{"formula": "Tl2Ag2CdF6", "sg": "C2/m", "xc": "HSE06", "computed smallest direct gap [eV]": 3.93, "computed E_gap with SO coupling [eV]": 3.70, "computed minimum direct band gap with spin-orbit coupling [eV]": 3.83}
{"formula": "BiCl6Np", "sg": "R-3", "xc": "HSE06", "computed smallest direct gap [eV]": 3.01}